Task: estimate the LDA result for ordered Ga<sub>0.5</sub>Al<sub>1.5</sub>BN<sub>3</sub> (No. 157).
Answer: directionally averaged hole effective mass (harmonic mean) 0.713 m₀

Q: What does r2SCAN give for ordered Sc<sub>0.6</sub>Ga<sub>0.2</sub>Al<sub>0.2</sub>N (No. 107) ((001) biaxial strain, ε = -1.5%)?
A: The directionally averaged hole effective mass (harmonic mean) is 0.339 m₀, the strain energy is 6.696 meV per atom and the mean biaxial stress (tension positive) is -6.799 GPa.

Q: What does PBE give for Sr2TiSnO6 (P4/mmm) (+4.5% shear strain between [110] and [001]) (remark: doubtful)?
A: The directionally averaged hole effective mass (harmonic mean) is 1.157 m₀.

Q: What does PBEsol give for CdMnS<sub>2</sub> (No. 8)?
A: The directionally averaged hole effective mass (harmonic mean) is 0.200 m₀ and the maximum atom-resolved spin moment is 4.061 μB.

Q: What does optB88-vdW give for Ba<sub>2</sub>HfPbO<sub>6</sub> (No. 87) (remark: doubtful)?
A: The directionally averaged hole effective mass (harmonic mean) is 2.147 m₀.

Task: estimate the PBEsol result for ordered PbHf<sub>0.5</sub>Ti<sub>0.5</sub>O<sub>3</sub> (No. 99).
Answer: directionally averaged hole effective mass (harmonic mean) 0.507 m₀

Task: estimate the LDA result for Li<sub>2</sub>NaAs (No. 225).
Answer: directionally averaged hole effective mass (harmonic mean) 0.277 m₀, G<sub>VRH</sub> 30.51 GPa, E<sub>Hill</sub> 72.86 GPa, elastic stiffness coefficient c<sub>11</sub> 70.90 GPa and elastic stiffness coefficient c<sub>12</sub> 24.07 GPa

Task: estimate the r2SCAN result for MgZn<sub>5</sub>S<sub>3</sub>Se<sub>3</sub> (No. 156).
Answer: directionally averaged hole effective mass (harmonic mean) 0.394 m₀

Q: What does BLYP give for WO<sub>3</sub> (No. 1) ((001) biaxial strain, ε = -2.25%) (remark: doubtful)?
A: The directionally averaged hole effective mass (harmonic mean) is 2.891 m₀.

Q: What does r2SCAN give for KMgLuH<sub>6</sub> (No. 156)?
A: The directionally averaged hole effective mass (harmonic mean) is 0.399 m₀.

Q: What does PBE+D3(BJ) give for In8TeSSe6 (R3m) (-3% biaxial strain in the (0001) plane, other dimensions held)?
A: The directionally averaged hole effective mass (harmonic mean) is 0.257 m₀, the strain energy is 14.83 meV per atom and the mean biaxial stress (tension positive) is -2.839 GPa.

Q: What does PBEsol give for BaTiO<sub>3</sub> (No. 38) ((010) in-plane biaxial strain of +1.5%, no out-of-plane cell relaxation) (remark: doubtful)?
A: The directionally averaged hole effective mass (harmonic mean) is 1.233 m₀.

Task: estimate the r2SCAN+D3(BJ) result for Al<sub>4</sub>N<sub>3</sub>P (No. 187).
Answer: directionally averaged hole effective mass (harmonic mean) 1.678 m₀

Q: What does r2SCAN give for ordered Sc<sub>0.5</sub>Al<sub>0.5</sub>N (No. 156) (remark: doubtful)?
A: The directionally averaged hole effective mass (harmonic mean) is 4.847 m₀.

Task: estimate the PBE result for CsAlBrF2 (Imm2) (remark: doubtful).
Answer: directionally averaged hole effective mass (harmonic mean) 6.308 m₀

Task: estimate the GLLB-SC result for ordered Ba<sub>0.5</sub>Sr<sub>0.5</sub>TiO<sub>3</sub> (No. 225) ((001) in-plane biaxial strain of +1.5%, no out-of-plane cell relaxation) (remark: doubtful).
Answer: directionally averaged hole effective mass (harmonic mean) 1.269 m₀

Task: estimate the PBE+D3(BJ) result for ordered AlP<sub>0.5</sub>As<sub>0.5</sub> (No. 31) (remark: doubtful).
Answer: directionally averaged hole effective mass (harmonic mean) 0.449 m₀

Q: What does PBEsol give for ordered Ga<sub>0.5</sub>Al<sub>0.5</sub>P<sub>0.25</sub>As<sub>0.75</sub> (No. 8)?
A: The directionally averaged hole effective mass (harmonic mean) is 0.200 m₀.

Task: estimate the PBEsol result for Bi<sub>2</sub>WO<sub>6</sub> (No. 41) (uniaxial strain ∥ [001]: +0.8%) (remark: doubtful).
Answer: directionally averaged hole effective mass (harmonic mean) 3.865 m₀

Q: What does PBEsol give for ordered Mo<sub>0.5</sub>W<sub>0.5</sub>O<sub>3</sub> (No. 38) (remark: doubtful)?
A: The directionally averaged hole effective mass (harmonic mean) is 1.621 m₀.

Q: What does rev-vdW-DF2 give for SnGe3O4 (Pm)?
A: The directionally averaged hole effective mass (harmonic mean) is 0.594 m₀.

Task: estimate the PBE result for a two-dimensional crystal of GaS (remark: doubtful).
Answer: directionally averaged hole effective mass (harmonic mean) 1.101 m₀

Task: estimate the LDA result for ordered In<sub>0.25</sub>Ga<sub>0.75</sub>P<sub>0.75</sub>As<sub>0.25</sub> (No. 8) ((001) biaxial strain, ε = -1%).
Answer: directionally averaged hole effective mass (harmonic mean) 0.136 m₀

Q: What does r2SCAN give for HfZr<sub>2</sub>SiO<sub>8</sub> (No. 38) (with the lattice vectors of HfZr<sub>2</sub>GeO<sub>8</sub>)?
A: The directionally averaged hole effective mass (harmonic mean) is 3.065 m₀.